PBEsol predicts that a tetragonal rutile SnO₂(110) slab (6.8 Å thick) has a computed direct band gap of 1.224 eV. When SnO2 (P42/mnm) is measured, the band gap is 3.7 eV (n-type).

PBE gives Si₆CGe₅ in #25 an a of 3.820 angstrom, a unit-cell parameter b of 11.54 angstrom and a lattice parameter c of 5.374 angstrom.

PBE gives P substituting for B in RhB in P63/mmc (1 in 16) (remark: doubtful: it includes the strain energy of another functional's geometry) a ΔE_sub of 1.24 eV.

PBE+D3 gives Cd₂SeS in #115 a K0 of 55 GPa.

HSEsol predicts that a GeSiO₄(100) slab in #65 (15.3 Å thick) has an ionization potential of 9.34 eV.

LDA gives a Cu₂O(111) slab in #224 (10.0 Å thick) a CBM depth below vacuum of 4.76 eV. Measurements on Cu2O (cuprite, Pn-3m) find an electron affinity of 3.3 eV (approximate).

PBE gives the (010) surface of Ti2Al2CN in Imm2 (6.2 Å film) a N(E) within ~0.2 eV of EF of 0.619 states/eV per atom.

PBEsol gives an Al₂O₃(112̄0) slab in #160 (10.6 Å thick) a CBM depth below vacuum of 3.38 eV. As measured, Al2O3 (amorphous) has an electron affinity of 3 eV.

PBEsol gives Be₃Ti in #166 a N(E) within ~0.4 eV of EF of 0.530 states/eV per atom, an electron spin polarization in an energy window around EF of -8.09 % and a maximum site-projected spin moment of 0.591 Bohr magnetons.

PBE+D3(BJ) gives a neutral In antisite on the Ga site (In_Ga) in InGaSe₂ in #187 (supercell of 32 atoms) a computed maximum gap around the Fermi energy of 0.423 eV and a computed energy gap between occupied and unoccupied states of 0.423 eV.

rev-vdW-DF2 predicts that Bi2SbGaTe6 in Cm has an atomic volume of 32.6 Å3/atom.

PET-OMAD-S (machine-learned potential) gives the (100) surface of D023 ZrAl3 in I4/mmm (4.0 Å film) a surface energy of 1.73 J m-2.

r2SCAN predicts that SiSn in #8 (remark: doubtful) has a N(E) within ~0.2 eV of EF of 0.029 states/eV per atom.

PBE predicts that a neutral Se antisite on the Hg site (Se_Hg) in CdHgSSe in #156 (36-site supercell, all Δμ = 0 relative to the elemental phases) has a formation enthalpy of 1.61 eV.

HSE06@PBE gives an AlInN₂(112̄0) slab in #160 (6.6 Å thick) a computed direct band gap of 2.204 eV. In the lab, Al0.5In0.5N (alloy, wurtzite, P63mc) shows an optical gap of 2.56 eV (film, sputtered on sapphire, degenerate n-type 10^20-10^21 cm-3, Burstein-Moss shifted).

LDA gives Zn substituting for Al in ThAl2 in Fd-3m (1 in 16) (remark: doubtful: it includes the strain energy of another functional's geometry) a ΔE_sub of 0.28 eV.

PBEsol predicts that a C atom occupying a N lattice site (C_N) (next to 3 Hf and 3 Zr) in HfZrTiN₃ in #156 (1 out of 12) has a ΔE_sub of 1.83 eV.

PBE predicts that an α-Sr₂VO₄(001) slab in #139 (19.2 Å thick) has a total magnetic moment per atom of 0.12 μB/atom.

MACE-MPA-0 (machine-learned potential) predicts that the (100) surface of Pd2GaSb in Pmn21 (7.5 Å film) has a surface energy of 0.87 J m-2.

rev-vdW-DF2 predicts that CuSe in P4/nmm has a N(E) within ~0.2 eV of EF of 0.698 states/eV per atom and an avg. Fermi velocity vF of 4.433 10⁵ m/s.

PBEsol predicts that CdSnSb2 in P3m1 has a N(E) within ~0.2 eV of EF of 0.268 states/eV per atom, an avg. Fermi velocity vF of 3.569 10⁵ m/s, a G_Hill of 10.92 GPa, an aggregate Young's modulus Y (VRH) of 30.11 GPa, an elastic constant C11 of 58.69 GPa and an elastic constant C12 of 43.13 GPa.

PET-OMat-S+D3(BJ) (machine-learned potential) gives a Br atom occupying a Te lattice site (Br_Te) in Mg₂TeSe in #115 (1 out of 8) a ΔE_sub of -0.22 eV.

PET-MAD-S 1.6 (machine-learned potential) gives Na₂ZnHgH₆ in #225 (remark: doubtful: the cell and its end members may not have kept one structure) an energy relative to the composition-weighted average of NaZnH₃ and NaHgH₃ in their Pm3̄m forms of 5.823 meV/atom.

vdW-DF predicts that a PbSbAsO₆(112̄0) slab in #149 (7.8 Å thick) has a CBM depth below vacuum of 4.78 eV.